* CaMg3P2N6 in No. 1: optB86b-vdW directionally averaged hole effective mass (harmonic mean) 1.341 m_e
* Sr2Al2Si2P5N in P1: PBEsol average volume per atom 20 Å³ per atom